DFT (PBE) predicts that Ge2SiN4 (P2_1/m, No. 11) has a lattice constant a of 7.938 Å, a cell length b of 3.045 Å, a lattice parameter c of 7.970 Å, a density ρ of 4.547 g/cm3, a mean nearest-neighbour distance of 1.788 Å and a cell angle beta (conventional cell) of 119.6 °.